Calculations on Co₂YSiAs (I4mm) with r²SCAN+rVV10 yield a mean atomic volume of 14.9 A^3/atom. Calculations on Cs3Au2I (Immm) (-3% uniaxial strain along [001]) with GGA-PBEsol yield a mean atomic volume of 48.5 A^3/atom. With r²SCAN, we obtain for ordered W₀.₅Mo₀.₅Ru₂Cu (Amm2) a mean atomic volume of 13.5 A^3/atom. Calculations on ordered Zn₀.₅Mg₀.₅Se₀.₂₅Te₀.₇₅ (R3m) with AM05 yield a mean atomic volume of 29.2 A^3/atom. With GGA-PBEsol, we obtain for NiRhAl3 (Cmcm) a mean atomic volume of 13.1 A^3/atom. With GGA-PBEsol, we obtain for ordered Ba₁.₅Ca₁.₅SrTa₂O₉ (P6̄) a mean atomic volume of 15.4 A^3/atom. With PET-MAD-S 1.6 (machine-learned potential), we obtain for AlTa (Cmcm) a mean atomic volume of 16.4 A^3/atom. Calculations on BiSb3Se6 (Pmn21) with PET-OMat-S+D3(BJ) (machine-learned potential) yield a mean atomic volume of 26.6 A^3/atom.